amorphous Si2N2O with 1.7 NH2, 3.4 OH and 3.4 NH per nm², surface Si atom (bonded to 2 O and N, and to C of the adsorbate; 1.7 Å below the adsorbate-free surface's top heavy atom) beside reacted CO (turned into CH2NO (with NH2 from the slab, on Si)), coverage 0.85 per nm² | r²SCAN+rVV10 (remark: one small patch, and a learned potential made the glass; the surface is metastable, as it has a lower form; other products may be lower) | silicon–oxygen bond length 1.63 Å | silicon–nitrogen bond length 1.71 Å | silicon–carbon bond distance to the adsorbate 1.91 Å